Computed values

| Crystal | Space group | Case | Method | Remark | Result |
|---|---|---|---|---|---|
| quartz (SiO2) | P3221, no. 154 | F replacing O adjacent to B replacing Si, charge 0, C1 symmetry, local vibrational mode: the 2nd highest of 5 | DFT (r2SCAN) | - | kinetic energy distribution (KED) fraction for the B atom in the defect 0.53; proportion of the vibrational mode's kinetic energy carried by an O neighbour 1.37 Å away from the B of the defect (greatest share of 3 such neighbours) 0.16; fraction of the mode's kinetic energy on an O atom 1.37 Å from the defect's B (2nd largest fraction among 3 such atoms) 0.15; fraction of the mode's kinetic energy on an O atom 1.37 Å from the defect's B (3rd largest fraction among 3 such atoms) 0.03; polar angle θ of the displacement relative to c (defect B) 70 deg |
| 4H-SiC | P63mc | vacancy of Si next to interstitial H, 4H polytype, charge -3, Cs symmetry, local vibrational mode: the 3rd highest of 3 found about its light atoms, a bend or wag of H across its bond to C | DFT (r2SCAN) | further local modes may be missing | kinetic energy distribution (KED) fraction for the H atom in the defect 0.55; kinetic energy fraction of the mode localized on a C neighbor at 1.10 Å from the defect H 0.22; polar angle θ of the displacement relative to c (defect H) 83 deg |
| wurtzite GaN | P63mc | Si on Ga's site next to interstitial N, charge 0, Cs symmetry, local vibrational mode: the 4th highest of 11, mainly a stretch of N-Si | DFT (r2SCAN) | - | fraction of the mode's kinetic energy on one N atom 1.77 Å from the defect Si atom 0.67; kinetic energy distribution (KED) fraction for the Si atom in the defect 0.20 |
| monoclinic HfO2 | P21/c | Si on Hf's site next to interstitial H, charge +1, C1 symmetry, local vibrational mode: the 4th highest of 6, mainly a stretch of O-Si | DFT (r2SCAN) | - | fraction of the mode's kinetic energy on one O atom 1.64 Å from the defect Si atom 0.54; kinetic energy distribution (KED) fraction for the Si atom in the defect 0.18; fraction of the mode's kinetic energy on one O atom 1.62 Å from the defect Si atom 0.18; fraction of the mode's kinetic energy on one O atom 1.69 Å from the defect Si atom 0.04 |
| Si | - | F at an interstitial site adjacent to C at an interstitial site, charge 0, Cs symmetry, local vibrational mode: the highest of 3 | DFT (r2SCAN) | - | kinetic energy distribution (KED) fraction for the C atom in the defect 0.80; kinetic energy fraction of the mode localized on a Si neighbor at 1.65 Å from the defect F 0.14; kinetic energy fraction of the mode localized on a Si neighbor at 1.85 Å from the defect C 0.06; angle of the mode eigenvector to a ⟨111⟩ axis at the defect's carbon atom 17 deg |